We ran PBE on the lead calcium hafnium oxide PbCaHf₂O₆ (space group P4/mmm, No. 123) (remark: without LO-TO splitting) and found that its highest optical phonon frequency at Γ is 821 1/cm. When a sheet of AsSbI6 is calculated with r²SCAN (remark: without LO-TO splitting), the highest optical phonon frequency at Γ is 194 1/cm.